Q: What does r2SCAN+rVV10 give for MgCdZnS3 [P63mc]?
A: The hole mass (harmonic mean over directions) is 0.673 m_e.

Q: What does DFT-r2SCAN give for ordered K0.5Na0.5PbBr3 [R3, rhombohedral] (+0.8% uniaxial strain parallel to [1-100])?
A: The lattice constant a is 7.830 Å, the lattice constant c is 20.53 Å, the density is 4.393 g/cm³, the mean distance to the nearest neighbour is 3.032 Å, the shortest distance from Pb to its first shell of neighbours is 3.011 Å and the longest distance from Pb to its first shell of neighbours is 3.065 Å.

Task: estimate the DFT-PBEsol result for SrMgO2 [P3121, trigonal].
Answer: electron effective mass 0.38 electron masses

Q: What does DFT-HSE06 give for ordered Mg0.5Hg0.5Te [P-4m2, tetragonal]?
A: The volume is 35 Å³ per atom.

Q: What does GAM give for Cs4AuBr3 [Cmmm, orthorhombic]?
A: The volume is 52 Å³ per atom.

Task: estimate the DFT-r2SCAN result for ordered AgBTe0.5SSe0.5 [C2, monoclinic] (+3.6% biaxial strain in (001), no Poisson relaxation).
Answer: static dielectric constant 13

Q: What does DFT-r2SCAN give for RbMgH2F [P4/mmm, tetragonal] (+0.75% uniaxial strain parallel to [110])?
A: The energy relative to the unstrained cell is 0.201 meV/atom and the uniaxial stress, positive in tension is 0.633 GPa.

Q: What does MACE-MPA-0 (machine-learned potential) give for Zr4Cr [R-3m]?
A: The bulk modulus is 91 GPa.

Task: estimate the DFT (LDA) result for Cu2ZnSiSSe3 [Cm, monoclinic] (+1.6% equibiaxial strain in (001)).
Answer: energy relative to the unstrained cell 2.904 meV/atom and mean in-plane stress, positive in tension 1.472 GPa

Task: estimate the DFT-PBEsol result for Rh2FeAl [P4/mmm, tetragonal] (remark: without LO-TO splitting).
Answer: highest zone-center phonon 319 cm⁻¹

Task: estimate the DFT-r2SCAN result for SrIrRhSe6 [P312, trigonal].
Answer: calculated band gap 0.0 eV

Task: estimate the r2SCAN0+SOC result for RbPtO6Cl [P312, trigonal] (-0.5% uniaxial strain parallel to [0001]).
Answer: calculated smallest direct gap 4.378 eV

Q: What does r2SCAN+D3(BJ) give for ordered In0.75Ga0.25Se0.5S0.5 [R3m, rhombohedral] (at a pressure of 6 GPa)?
A: The lowest optical phonon at the zone centre (negative if imaginary) is 36.94 cm⁻¹.

Task: estimate the DFT-r2SCAN result for Cd3Zn3S5Te [P3m1, trigonal].
Answer: formation energy -0.8 eV per atom

Task: estimate the DFT (LDA) result for Sr2ScSbO6 [I4/m] (remark: doubtful: it includes the strain energy of another functional's geometry).
Answer: formation energy -3.1 eV per atom

Q: What does DFT-HSE06 give for CaTi2Ir2 [I4/mmm, tetragonal]?
A: The lowest optical phonon at the zone centre (negative if imaginary) is 111.7 cm⁻¹.

Task: estimate the DFT-PBEsol result for Ba2LaZrO6 [C2/m] (at 12 GPa).
Answer: lowest optical phonon at the zone centre (negative if imaginary) 61.93 cm⁻¹

Q: What does DFT-r2SCAN give for Ta2CoRu5 [I4/mmm, tetragonal] (at a pressure of 6 GPa)?
A: The density of states within about 0.2 eV of the Fermi level is 1.016 states/eV per atom.

Q: What does MACE-MPA-0 (machine-learned potential) give for TaRu2Pt [I-4m2, tetragonal] (remark: without LO-TO splitting)?
A: The highest zone-center phonon is 185 cm⁻¹.

Task: estimate the r2SCAN+SOC result for Ba2Co2OSe2F2 [I4/mmm].
Answer: magnetic moment 0.7 μB per atom

Q: What does DFT-PBEsol give for CrVCoSi [F-43m, cubic]?
A: The lowest optical phonon at the zone centre (negative if imaginary) is 217.0 cm⁻¹.

Task: estimate the DFT-PBEsol result for Mg2NbAg3 [P4/mmm].
Answer: formation energy 0.0 eV per atom

Task: estimate the DFT-PBEsol result for ordered Cd0.4Zn0.6Se [R3m, rhombohedral] (lattice parameters set to Mg2Zn3Se5 values) (remark: doubtful).
Answer: mean electronic relative permittivity 7.615 and long-wavelength refractive index (mean over directions) 2.760

Q: What does DFT-HSE06 give for In2AlP2As [P-3m1, trigonal]?
A: The volume is 20 Å³ per atom.

Task: estimate the DFT-HSE06 result for Au2Sb [Fm-3m, cubic].
Answer: calculated band gap 0.0 eV

Q: What does PET-OMAD-S (machine-learned potential) give for ordered PbSe0.5S0.5 [C2/m, monoclinic]?
A: The bulk modulus is 50 GPa.

Task: estimate the DFT-PBEsol result for BaPb3SbSe2Br [Immm, orthorhombic] (remark: doubtful: the cell and its end members may not have kept one structure).
Answer: energy of mixing from Ba4SbSe2Br and Pb4SbSe2Br in the I4/mmm structure 17.24 meV/atom

Q: What does SCAN+rVV10 give for ordered In0.25Ga0.25Al0.5N [R3m, rhombohedral] (-2.4% equibiaxial strain in (0001))?
A: The energy relative to the unstrained cell is 18.22 meV/atom and the mean in-plane stress, positive in tension is -10.63 GPa.

Q: What does DFT-r2SCAN give for ordered Cu2Te0.5Se2.5 [I4/m, tetragonal]?
A: The volume is 19 Å³ per atom.

Q: What does MACE-MPA-0 (machine-learned potential) give for LiBa2NbO6 [Fm-3m]?
A: The lowest optical phonon at the zone centre (negative if imaginary) is -46.36 cm⁻¹.

Q: What does DFT (LDA) give for InBiTe2 [R3m, rhombohedral]?
A: The lowest optical phonon at the zone centre (negative if imaginary) is 45.81 cm⁻¹.

Q: What does WC give for titanium ditelluride [Fd-3m, cubic]?
A: The density of states within about 0.4 eV of the Fermi level is 0.540 states/eV per atom.